Simulation summary

formula & space group & case & functional & remark & result \\
\hline
A15 PtMo3 & No. 223 & substitutional As on the Pt site, 25% As & revTPSS & - & DOS within ~0.4 eV of E_F 0.787 states/eV per atom \\
Fe2Ir2Mn2AlGa & P-4m2 & - & PBEsol & - & DOS within ~0.4 eV of E_F 0.942 states/eV per atom; spin polarization ratio near the Fermi energy -15.41 %; maximum atom-resolved spin moment 2.806 μ_B; magnetocrystalline anisotropy per atom (positive favours an easy axis over an easy plane) 0.001 meV/atom; volumetric magnetocrystalline anisotropy K_mc (positive for easy axis, negative for easy plane) 0.016 MJ/m³; atomic orbital magnetic moment (most magnetic element) 0.054 μ_B \\
NaZr2AsTe2 & R-3m & - & MS0 & - & DOS within ~0.4 eV of E_F 0.289 states/eV per atom \\
Ni4PtMo & No. 216 & - & r2SCAN+rVV10 & - & DOS within ~0.4 eV of E_F 0.944 states/eV per atom \\
In2TaTi3 & No. 123 & - & r2SCAN+SOC & - & DOS within ~0.4 eV of E_F 0.799 states/eV per atom \\
Sn4Pt4Ba3 & No. 121 & - & PBEsol & - & DOS within ~0.4 eV of E_F 0.625 states/eV per atom \\
Ti4Fe3Ni & Pmmm & - & vdW-DF3-opt2 & - & DOS within ~0.4 eV of E_F 0.817 states/eV per atom \\
Ni7Ge & No. 187 & - & AM05 & - & DOS within ~0.4 eV of E_F 1.408 states/eV per atom; spin polarization ratio near the Fermi energy -36.77 %; maximum atom-resolved spin moment 0.542 μ_B \\
InNi3 & No. 194 & substitutional vanadium on the In site, 25% V & WC & doubtful: the average over energy may be far from the value at the Fermi level itself, and can even change the other way & DOS within ~0.4 eV of E_F 1.078 states/eV per atom \\
Sn4S3Se3Te2 & No. 6 & - & rVV10 & - & DOS within ~0.4 eV of E_F 0.310 states/eV per atom \\
D019 Ti3Sn & P63/mmc & Ag substituting for Sn, 16.7% Ag & r2SCAN+D3(BJ) & doubtful: the average over energy may be far from the value at the Fermi level itself, and can even change the other way & DOS within ~0.4 eV of E_F 1.043 states/eV per atom \\
Al2Ta & No. 62 & substitutional Mn on the Ta site, 1 in 8 & HSE06 & - & DOS within ~0.4 eV of E_F 0.285 states/eV per atom; spin polarization ratio near the Fermi energy -4.98 %; total magnetic moment per cell 3.733 μ_B; maximum atom-resolved spin moment 3.915 μ_B \\
C54 titanium disilicide & No. 70 & substitutional Ir on the Si site, 1 in 24 & HSE06 & - & DOS within ~0.4 eV of E_F 0.305 states/eV per atom \\
GaCdGd & No. 157 & substitutional Li on the Ga site (next to 6 Cd and 3 Gd), 1 in 9 & r2SCAN & - & DOS within ~0.4 eV of E_F 0.366 states/eV per atom; spin polarization ratio near the Fermi energy -12.72 %; total magnetic moment per cell 64.56 μ_B; maximum atom-resolved spin moment 7.167 μ_B \\
Si3C4 & No. 44 & substitutional B on the C site (site 6 of 8), 12.5% B & HSE06 & - & DOS within ~0.4 eV of E_F 0.033 states/eV per atom \\
Hf3Zr5C2N2 & C2 & - & OFR2 & - & DOS within ~0.4 eV of E_F 0.507 states/eV per atom \\
La2PtPd3Al4 & P-4m2 & Ga substituting for Al (site 2 of 3), 1 in 16 & HSE06 & - & DOS within ~0.4 eV of E_F 0.600 states/eV per atom \\
Cr3Mo4 & No. 191 & neutral vacancy on the Cr sublattice, 28-atom cell & PBEsol & - & DOS within ~0.4 eV of E_F 1.039 states/eV per atom \\
Sn3Ba4Ge9 & No. 8 & - & r2SCAN & - & DOS within ~0.4 eV of E_F 0.385 states/eV per atom; Hill shear modulus 28.04 GPa; VRH Young's modulus 68.31 GPa; ΔH_mix relative to BaGe3 (I4/mmm) and BaSn3 (I4/mmm) 2.895 meV/atom; polycrystalline Poisson's ratio ν (Hill average) 0.218; longitudinal sound velocity v_l (polycrystalline) 3.579 km/s \\
Zn7CuBa2 & No. 115 & substitutional Ga on the Zn site (site 2 of 5), 14.3% Ga & r2SCAN+SOC & - & DOS within ~0.4 eV of E_F 0.517 states/eV per atom \\
GaTi4C2 & No. 63 & - & HSEsol & - & DOS within ~0.4 eV of E_F 0.368 states/eV per atom \\
CoNbAs & No. 62 & neutral Co-on-Nb antisite defect, 24-atom cell & r2SCAN+rVV10 & - & DOS within ~0.4 eV of E_F 0.522 states/eV per atom; spin polarization ratio near the Fermi energy 0.90 %; total magnetic moment per cell 7.448 μ_B; maximum atom-resolved spin moment 1.730 μ_B \\
Zn2NiScY2 & No. 10 & - & PBEsol & - & DOS within ~0.4 eV of E_F 0.745 states/eV per atom; Hill shear modulus 39.03 GPa; VRH Young's modulus 100.5 GPa; ΔH_mix relative to Sc3NiZn2 (Cmmm) and Y3NiZn2 (Cmmm) 29.04 meV/atom; polycrystalline Poisson's ratio ν (Hill average) 0.288; longitudinal sound velocity v_l (polycrystalline) 4.726 km/s \\
MoWTaSe6 & No. 8 & neutral vacancy on the Se sublattice (site 4 of 6), 27-atom cell & optPBE-vdW & - & DOS within ~0.4 eV of E_F 0.412 states/eV per atom \\